We ran r2SCAN+SOC on RbSnICl2 [#11] and found that its energy separation of the spin-split valence bands is 0.00 meV, its linear-in-k valence-band spin-splitting parameter is 0.00 eV Å, its conduction-band spin splitting is 0.00 meV and its spin-splitting parameter α of the conduction band is 0.00 eV Å.